First-principles data

DD-PBE0 on HSE06 geometries gives F on O's site next to Y on Hf's site in HfO2 in Pca21 (charge -1, spin 1/2, on the O site with 3 Hf at a mean 2.10 Å, about C1 symmetry, nucleus: Hf with 6 O at 2.07 to 2.40 Å and 1 F at 2.16 Å, with the most spin) (remark: hardly checked against measurements for such a metal; this charge is never the stable one; the electron may be partly the host's own; the orbital term is left out, and may be large; the isotropic part lacks core polarization) an isotropic hyperfine coupling constant of ¹⁷⁷Hf of 0.94 MHz and a ¹⁷⁷Hf dipolar HFC A_dip (A∥ = A_iso + 2A_dip) of 7.27 MHz.